Calculated properties

formula	symmetry	method	result
orthorhombic Sr2Si5N8	Pmn21, orthorhombic	DFT (r2SCAN)	electron effective mass along [001] 0.68 m_0; electron effective mass m_e* along the a direction 1.4 m_0; electron m* (∥ b) 3.2 m_0
Cs2HgBr4	Pnma	r2SCAN+rVV10	electron m* (∥ b) 0.43 m_0; electron effective mass m_e* along the a direction 0.64 m_0; electron effective mass along [001] 0.76 m_0
tetragonal CeHgV2O8	I-4m2, tetragonal	DFT (r2SCAN)	electron effective mass along [001] 21 m_0
KLaSi(CN2)4	P21212	DFT (r2SCAN)	electron m* (∥ b) 1.9 m_0; electron effective mass m_e* along the a direction 3.6 m_0
rhombohedral NiCr3(OH)6Cl2	R-3m, rhombohedral	r2SCAN+U	electron eff. mass (ab plane) 6.9 m_0; electron effective mass along [001] 5.3 m_0
tetragonal Tl4OsO5	I4, tetragonal	r2SCAN+rVV10	electron eff. mass (ab plane) 1.1 m_0; electron effective mass along [001] 2.0 m_0
rhombohedral NaBa3US6	R-3c, rhombohedral	r2SCAN+rVV10	electron eff. mass (ab plane) 4.3 m_0; electron effective mass along [001] 3.9 m_0
hexagonal Ho3CuSiSe7	P63, hexagonal	DFT (r2SCAN)	electron eff. mass (ab plane) 0.72 m_0; electron effective mass along [001] 0.85 m_0
orthorhombic BaCe2NpN5	Immm, orthorhombic	DFT (r2SCAN)	electron effective mass m_e* along the a direction 9.8 m_0
orthorhombic NiTeO4	Imma, orthorhombic	r2SCAN+U+rVV10	electron effective mass m_e* along the a direction 0.31 m_0; electron m* (∥ b) 0.37 m_0; electron effective mass along [001] 0.64 m_0
triclinic ordered Ge0.4375Si0.5625	P1, triclinic	DFT (r2SCAN)	m_e* at 16° from b 0.31 m_0; effective mass of conduction electrons along a direction inclined 15° to the reciprocal lattice vector a* 0.32 m_0; electron effective mass m_e* at 6° from the (001) normal 0.35 m_0
C12H20MnN6O8S2	C2/m	r2SCAN+rVV10	electron effective mass at 6° from the c axis 2.7 m_0; electron m* (∥ b) 6.2 m_0; effective mass of conduction electrons along a direction inclined 6° to the reciprocal lattice vector a* 10 m_0
rhombohedral Ca2AtBr3	R-3m, rhombohedral	r2SCAN+rVV10	electron eff. mass (ab plane) 0.68 m_0; electron effective mass along [001] 0.62 m_0
monoclinic RuPSe	P21/c, monoclinic	DFT (r2SCAN)	effective mass of conduction electrons along a direction inclined 23° to the reciprocal lattice vector a* 0.60 m_0; electron effective mass at 23° from the c axis 2.6 m_0; electron m* (∥ b) 3.6 m_0
trigonal Nb3SeI3Br4	P3m1, trigonal	r2SCAN+rVV10	electron eff. mass (ab plane) 4.9 m_0; electron effective mass along [001] 1.1 m_0
triclinic NaLiB2N2H10	P-1, triclinic	r2SCAN+rVV10	electron effective mass along a direction 14° from [110] 0.87 m_0; electron effective mass along a direction 21° from [101] 1.9 m_0; electron effective mass along a direction 14° from [1−1−1] 4.0 m_0
triclinic CuPuF6	P-1, triclinic	DFT (r2SCAN)	electron effective mass along a direction 6° from [011] 8.2 m_0; electron effective mass along a direction 11° from [01−1] 15 m_0
grossite (CaAl4O7)	-	DFT (r2SCAN)	electron effective mass at 23° from the a axis 0.43 m_0; electron m* (∥ b) 0.45 m_0; electron effective mass m_e* at 23° from the (001) normal 0.45 m_0
triclinic C24H32Br2N4O6	P-1, triclinic	r2SCAN+rVV10	electron effective mass m_e* along the a direction 3.0 m_0; m_e* at 12° from the (010) plane normal 33 m_0
CsCrP2TeS6	C2	r2SCAN+rVV10	electron m* (∥ b) 2.2 m_0; electron effective mass m_e* along the a direction 9.3 m_0
RbInZrF6	P-31c	DFT (r2SCAN)	electron eff. mass (ab plane) 3.1 m_0; electron effective mass along [001] 0.26 m_0
triclinic Bi3W2SbO12	P1, triclinic	DFT (r2SCAN)	m_e* at 7° from b 0.73 m_0; effective mass of conduction electrons along a direction inclined 7° to the reciprocal lattice vector a* 2.4 m_0; m_e* (⊥ ab) 17 m_0
hexagonal Gd3AlVS7	P63, hexagonal	DFT (r2SCAN)	electron eff. mass (ab plane) 37 m_0; electron effective mass along [001] 3.6 m_0
trigonal LiBaTmCl6	P-31c, trigonal	r2SCAN+rVV10	electron eff. mass (ab plane) 2.5 m_0; electron effective mass along [001] 3.5 m_0
monoclinic C6H11NO3	P21, monoclinic	r2SCAN+rVV10	electron m* (∥ b) 4.6 m_0; electron effective mass at 8° from the a axis 8.1 m_0; electron effective mass m_e* at 8° from the (001) normal 48 m_0
monoclinic K3FeSe3	P21/c, monoclinic	r2SCAN+rVV10	effective mass of conduction electrons along a direction inclined 7° to the reciprocal lattice vector a* 26 m_0
trigonal LuFeTeO6	P-31c, trigonal	r2SCAN+U	electron eff. mass (ab plane) 15 m_0
Cu7V6O19	P-1	r2SCAN+U	electron effective mass along a direction 4° from [111] 8.2 m_0; electron effective mass along a direction 21° from [11−1] 23 m_0
orthorhombic PbGdCuS3	Cmcm, orthorhombic	DFT (r2SCAN)	electron effective mass m_e* along the a direction 0.71 m_0; electron m* (∥ b) 0.81 m_0; electron effective mass along [001] 3.8 m_0
trigonal KLuMo2O8	P-3m1, trigonal	DFT (r2SCAN)	electron eff. mass (ab plane) 1.3 m_0; electron effective mass along [001] 9.8 m_0
LiTlMnI4	I-4	r2SCAN+U+rVV10	electron eff. mass (ab plane) 3.3 m_0; electron effective mass along [001] 2.6 m_0
rhombohedral La2TeF4	R-3m, rhombohedral	DFT (r2SCAN)	electron eff. mass (ab plane) 3.9 m_0; electron effective mass along [001] 27 m_0